Calculated properties

1. half a monolayer of O in threefold-hollow sites on Mo(110), 2×1, band of the rock of NH2 bonded to two Mo (mixed with the twist of NH2 bonded to two Mo; the lower in wavenumber of 2 such; one mode per cell) at the reacting site after the step NH3 → NH2* + H* (NH3 dissociates at a bond to H), computational cell 1.1 nm² in area: r²SCAN+rVV10 (remark: the product may have lower forms) relative contribution of the named vibration to the band 46 %
2. decomposition of surface-bound OCHCH2CO to surface-bound OCCH2CO and hydrogen adatom on Ir(100): harmonic transition-state theory on RPBE//rev-vdW-DF2 decadic logarithm of the forward rate coefficient in s⁻¹ at 200 °C 10.5, decadic logarithm of the forward rate coefficient in s⁻¹ at 300 °C 11.0, decadic logarithm of the forward rate coefficient in s⁻¹ at 400 °C 11.3, 300 °C reverse rate constant per site at unit coverages, log10(k/s⁻¹) 5.3
3. amorphous Ga-Zn-O with Ga:Zn = 2:1, O atom (bonded to 2 Ga and 1 Zn; 3.20 Å from the defect) at an O vacancy (charge +2; the missing O was bonded to 2 Ga and 1 Zn; nearest metals Zn at 2.6 Å, Zn at 3.0 Å, Ga at 3.1 Å, Ga at 3.2 Å and Ga at 3.6 Å): LAK on r²SCAN geometries (remark: such values missed their lab check; a learned potential made the glass) ¹⁷O quadrupolar coupling constant C_Q 5.23 MHz
4. an extra Ge atom in amorphous NbN, relaxed from the largest voids, mean over sites: r2SCAN meta-GGA (remark: a learned potential made the glass) QTAIM charge of Ge at the saddle point of the hop with the smallest migration barrier 0.01 e, Bader atomic volume of Ge at the saddle point of the lowest-barrier jump 16.8 Å3, m_Ge at the transition state (TS) of the lowest-barrier hop 0 μ_B, distance from Ge to its nearest atom at the easiest hop's saddle 2.01 angstrom
5. (110) surface of germanium with one H atop every top-layer Ge atom, etch step (*Ge)(*GeH)GeI2 + I(g) → (*GeH)GeI3 + *Ge• (I• breaking the Ge-Ge back bond; once the site has reacted with 1 HI), periodic surface cell, 1.36 nm² in area: r²SCAN+rVV10 (remark: without the halogen atom's spin-orbit coupling) zero-point vibrational energy correction to the reaction energy, separated reactants to product 0.02 eV
6. bilayer of WSSe (S-W-Se from the bottom) on WSSe (Se-W-S from the bottom) midway between AbA BcB and AbA CaC stacking, with -4% biaxial strain applied, stacking notation starts at the bottom, capitals mark anions: r²SCAN+rVV10 (remark: not checked against measurements) stacking energy relative to AbA BcB 12.90 meV per unit cell, d_int (distance between the layers' facing atomic planes) 3.250 angstrom
7. unsupported 6-cation-layer ZrO2 (101) slab cleaved from the tetragonal P42/nmc phase, indexed on a 3.6 × 3.6 × 5.2 Å cell, with 2 H2O taken up on each face, doped with 2 Gd for Zr and 1 O vacancy per 45 Å² cell, dopants in the outermost cation layer: LDA on r²SCAN+rVV10 geometries (remark: not checked against measurements; sensitive to the arrangement of H) change in E_vac(dopant side) − E_vac(far side) due to doping -1.16 eV
8. Ru (P63/mmc), ordered alloy with cadmium at a site fraction x = 1/16 on the ruthenium sublattice, P-6m2 Ru15Cd cell, zero net charge, [0001] tensile loading, transverse and shear stresses relaxed: r2SCAN meta-GGA (remark: not checked against measurements; run without spin, though a magnetic state lies lower at the highest stress; earlier instabilities weren't tested; the pure host has one before its peak) ideal strength in tension (first peak of the true stress vs. strain curve) 30.0 GPa, ε_eng at peak tensile stress 15 %, relative change in ideal tensile strength (ITS) compared with the undoped material -34.1 %
9. β-Si3N4 (P63/m), Bi on Si's site, charge 0, spin 1/2, about Cs symmetry, nucleus: Si with 4 N at 1.67 to 1.75 Å, 1.67 Å from the atom with the most spin, mean of 2 alike: DD-PBE0 on HSE06 geometries (remark: this charge is never the stable one; the isotropic part lacks core polarization) ²⁹Si a_iso 8.02 MHz, ²⁹Si anisotropic HFCC A_aniso (A∥ = A_iso + 2A_aniso) -1.03 MHz
10. Σ85 (760)[001] symmetric tilt grain boundary in fcc Rh: LAK + Landauer transport (remark: the same calculation in r2SCAN missed its lab check; a lower structure may exist; may depend on the cell's size) area-specific resistance 0.110 fΩ m², average electron reflection coefficient 20.6 %, Landauer conductance divided by cross-sectional area 1.865 ×10¹⁵ S/m²
11. gas-phase dissociative ionization e⁻ + Hf(OMe)4 → Hf(OMe)3 + OCH3⁺ (rearranged) + 2 e⁻: CCSD(T)//ωB97X-D3(BJ) (remark: not checked against measurements) thermochemical threshold at 0 K 12.30 eV
12. polar orthorhombic (Pca21) Hf0.5Zr0.5O2, (011) film at +3% biaxial strain, one quasi-random Hf16Zr16O64 cell, uniform polarization reversal with oxygen crossing the cation planes, through Pbcm: r2SCAN meta-GGA (remark: not checked against measurements) polarization reversal barrier 161.0 meV per formula unit, ½ΔP on switching, c-axis component 76.6 μC/cm²
13. HfO2(-111) (monoclinic, hydroxylated, 2.3 terminal OH nm⁻² + 2.3 bridging OH nm⁻²), surface O atom (bonded to H and Hf, and to S of the adsorbate; accepting an H bond from O; 0.1 Å above the adsorbate-free surface's top heavy atom) beside intact adsorbed SF4, coverage 0.76 × 10¹⁴ cm⁻²: r²SCAN on r²SCAN+rVV10 geometries (remark: partly dissociated, with a bond stretched by over 18%; at best metastable, as a reacted form is lower) ground-state partial charge on O from Bader analysis -1.20 e, QTAIM charge of O in the presence of the core hole, including the hole's charge -0.78 e
14. cubic GaAs, point defect Co_{i}, charge +1, spin 1, about Td symmetry, nucleus: Ga with 4 As at 2.45 to 2.47 Å, 4.71 Å from the atom with the most spin, mean of 12 alike: HSE06 hybrid DFT Voronoi spin population of the atom 0.005 electrons, net s-electron spin within the atom's projector augmented-wave sphere 0.001 electrons, PAW-sphere p spin population of the atom 0.003 electrons
15. an O vacancy with added 2 F near the interface of Si4O5N2 on Si(001), 1.5 Å into the amorphous Si4O5N2 from interface 1: r2SCAN meta-GGA (remark: one site in one model; not checked against measurements) binding energy (positive if bound) relative to 2 separate atoms of interstitial F 4.7 Å into the amorphous Si4O5N2 (Fermi level at the VBM of Si) 3.33 eV, binding energy (positive if bound) relative to 2 separate atoms of interstitial F 4.7 Å into the amorphous Si4O5N2 (Fermi level at mid-gap of Si) 2.57 eV, binding energy (positive if bound) relative to 2 separate atoms of interstitial F 4.7 Å into the amorphous Si4O5N2 (Fermi level at the CBM of Si) 1.82 eV
16. α-cristobalite SiO2(101) with 4.9 Si-CH3 per nm², etch step (*O)3Si(CH3) + HF(g) → (*O)2SiF(CH3) + *OH (HF breaking the Si-O back bond), 1.63 nm² cell: r²SCAN+rVV10 (remark: the saddle covers only a later part of the step; charges from the smooth valence density) Bader charge of the reacting Si atom at the transition state 3.13 e, Bader charge of the reacting O atom at the transition state -1.49 e, Bader charge of the reacting F atom at the transition state -0.86 e, Bader charge of the reacting H atom at the transition state 0.69 e
17. reaction Ni(EtCp)* → Ni(cyclo[C(CHCH3)CHCHCHCH])* + H* on Al-terminated Ni2Al3(10-11): harmonic transition-state theory on rev-vdW-DF2 (remark: this method missed its lab check on barriers) decadic logarithm of the forward rate coefficient in s⁻¹ at 200 °C 3.1, decadic logarithm of the forward rate coefficient in s⁻¹ at 300 °C 4.9, decadic logarithm of the forward rate coefficient in s⁻¹ at 400 °C 6.1, 300 °C reverse rate constant per site at unit coverages, log10(k/s⁻¹) 2.8
18. β-Ga2O3, (S_{O}–V_{O}) defect complex, at O sites with 3 Ga neighbors (average 1.91 Å) and 4 Ga neighbors (average 2.01 Å), spin moment 0 μB in the +2 charge state and 1 μB in the +1 charge state, with the +1 charge state in a metastable structure: HSE06 hybrid DFT (remark: one charge is never the lowest (negative U); from an extrapolated curve; such barriers missed their lab check, and real ones can be far lower) classical barrier to electron trapping by the defect in charge state +2, from configuration-coordinate curves 0.14 eV, Marcus activation energy for electron capture by the defect in charge state +2 0.16 eV
19. neutral Sn–O bond hydrolysis in Sn(OH)–OSnOH (SnO cluster model) in water, hydrolysis in pure water, 3 additional explicit water molecules: ωB97M-V/SMD//B3LYP-D4 (remark: this method missed its lab check; no saddle was found, so a constrained structure stands in for it; includes the metal's uptake of water; the metal may hold too few waters; forms with a further bridge, which can be much lower, were left out) Eel(TS) − ΣE_el(isolated reactants) for Sn–O cleavage -97.2 kJ/mol
20. 4H-SiC (P63mc), Ga on Si's site next to Mg on Si's site, 4H polytype, charge -1, spin 1, on the hexagonal site of Si and the quasi-cubic site of Si, about C1 symmetry, nucleus: Si with 4 C at 1.85 to 1.89 Å, 5.02 Å from the atom with the most spin: DD-PBE0 on HSE06 geometries (remark: the ground state is unsure; the isotropic part lacks core polarization) ²⁹Si a_iso 12.4 MHz, ²⁹Si anisotropic HFCC A_aniso (A∥ = A_iso + 2A_aniso) 0.18 MHz
21. a Ge dangling bond (backed by three Ge) near the interface of GeO2 on Ge(001), 1.5 Å into the Ge from interface 2, total charge -1, reaction: Ge-H → bare Ge + H in a nearby bond: HSE06 + transition-state theory with a kT/h prefactor (remark: one path at one site in one model; the bonds that change differ from those named; the products have a lower arrangement; not checked against measurements) zero-point-corrected log10 of the reverse reaction rate in s⁻¹ at 125 °C 10.7, zero-point-corrected log10 of the reverse reaction rate in s⁻¹ at 400 °C 11.8
22. amorphous Ga-Zn-O with Ga:Zn = 1:1, Zn atom (bonded to 4 O; 3.52 Å from the defect) at interstitial H (charge -1; as H on metal; nearest metals Zn at 1.6 Å, Ga at 1.8 Å, Zn at 2.4 Å, Ga at 3.0 Å and Zn at 3.1 Å): LAK on r²SCAN geometries (remark: such values missed their lab check; a learned potential made the glass; usually not the lowest form at this charge) ⁶⁷Zn quadrupolar coupling constant C_Q 22.3 MHz
23. bare Cu(111), C atom (bonded to 2 H, N and C) of intact adsorbed (3-aminopropyl)triethoxysilane, coverage 0.67 per nm²: r²SCAN ΔSCF on r²SCAN+rVV10 geometries (remark: its lab check passed, but had no case like this) C 1s BE (vs. EF, one-point calibration to experiment) 285.83 eV
24. a Si dangling bond (backed by two C and one O) near the interface of SiO2 on 3C-SiC(001), 0.8 Å into the 3C-SiC from interface 1, total charge 0, reaction: Si• + H2 → Si-H + H: HSE06 hybrid DFT (remark: one path at one site in one model; may include a change elsewhere in the stack; the products have a lower arrangement; this method missed its lab check) activation energy of the reverse reaction 0.04 eV
25. amorphous In-Ga-Zn oxide (In:Ga:Zn = 3:2:1), O atom (bonded to 2 In, 1 Ga and 1 Zn; 3.77 Å from the defect) at an O vacancy holding two H (charge +2; as one H on metal and a hydroxyl; the missing O was bonded to 2 In and 1 Ga; nearest metals In at 2.0 Å, In at 2.1 Å, Ga at 2.8 Å, Ga at 3.0 Å and Ga at 3.4 Å): r2SCAN meta-GGA (remark: such values missed their lab check; a learned potential made the glass) ¹⁷O quadrupolar coupling constant C_Q -2.52 MHz, EFG tensor asymmetry 0.31
26. the reaction Ti(CH3)Cl3* → Ti(CH2)Cl3* + H* on Al-terminated Al3Ti(110) precovered with 17.1 H per nm², 1.4 nm² cell: rev-vdW-DF2 (remark: the search may have missed a lower arrangement of the layer; a lower path may have been missed) r(C···H) of the scissile bond in the transition structure 1.51 angstrom, TS imaginary mode frequency with a frozen slab (absolute value) 1095 cm-1, net QTAIM charge on the adsorbate in the transition state -1.40 e, ZPE correction to the forward barrier -0.16 eV
27. amorphous In-Ga-O with In:Ga = 2:1, O atom (neighbours In at 2.10 Å (which has 6 O), In at 2.12 Å (5 O), In at 2.21 Å (6 O), Ga at 2.29 Å (5 O)), defect-free, melt-quenched sample 5, broadened by 1 eV, energy scale aligned to the experimental peak of ZnO: r²SCAN with a full core hole (remark: such values missed their lab check; a learned potential made the glass) O K-edge onset energy (σ = 0.25 Mb) 531.52 eV, spectral centroid Ec of the oxygen K-edge absorption in the range 528 to 548 eV 538.72 eV, oxygen K-edge absorption peak energy (1st of 4 peaks) 533.6 eV, energy position of oxygen K-edge XANES peak 2 of 4 536.6 eV, energy of the 3rd of 4 peaks in the O K-edge XAS spectrum 539.6 eV, oxygen K-edge absorption peak energy (4th of 4 peaks) 547.5 eV
28. (0001) face of wurtzite-structure ZnO after hydroxylation, carrying 5.6 OH bridges per nm², N atom (bonded to 2 C and Hf, and to Zn of the surface; one of 2 alike) of intact adsorbed Hf(NMe2)4, coverage 0.92 × 10¹⁴ cm⁻²: HSE06 ΔSCF on r²SCAN+rVV10 geometries (remark: not checked against measurements; the slab has an unscreened polarization field; a bond of the surface opens) N 1s binding energy shift relative to N bonded to 2 C and one Hf in gas-phase TDMAH -1.72 eV
29. Al2O3 on InGaZnO4 (both amorphous), Zn atom (bonded to 4 O at 1.98 to 2.17 Å and 1 F at 2.19 Å; bonded to the added F; 7.0 Å into the amorphous InGaZnO4 from the other interface) at an O vacancy with added F (charge +1; 6.3 Å into the amorphous InGaZnO4 from the interface) in a stack: HSE06 hybrid DFT (remark: one small model of the interface) ground-state IAO charge of Zn 1.52 e
30. bare bixbyite In2O3(111), surface In atom (bonded to 5 O, and to Cl of the adsorbate; 0.8 Å below the adsorbate-free surface's top heavy atom) beside reacted ZrCl4 (split into Cl3Zr (on In and O) and Cl (on In)), coverage 0.56 per nm²: HSE06 ΔSCF on r²SCAN+rVV10 geometries (remark: its lab check passed, but had no case like this; other products may be lower) In 3d5/2 chemical shift referenced to the substrate's own In 3d5/2 line -0.10 eV
31. wurtzite AlN, (Ge_{Al}–V_{Al}) defect complex, charge +1, spin 3/2, about Cs symmetry, nucleus: Ge with 4 N at 1.81 to 1.89 Å, part of the defect, 3.75 Å from the atom with the most spin: HSE06 hybrid DFT ⁷³Ge NQCC (eQV_zz/h) 26.3 MHz, asymmetry parameter of the electric-field-gradient (EFG) tensor 0.10, Voronoi spin population of the atom -0.001 electrons, net s-electron spin within the atom's projector augmented-wave sphere -0.001 electrons, PAW-sphere p spin population of the atom -0.002 electrons, Nd↑ − Nd↓ in the atom's PAW sphere 0.002 electrons
32. periclase (MgO), (Ga_{Mg}–Sc_{Mg}) defect complex, charge +1, spin 1/2, about C2v symmetry, nucleus: Ga with 4 O at 2.02 to 2.17 Å, part of the defect and with the most spin: r²SCAN on HSE06 geometries (remark: this charge is never the stable one) ⁶⁹Ga quadrupole coupling constant -9.50 MHz, Voronoi spin population of the atom 0.406 electrons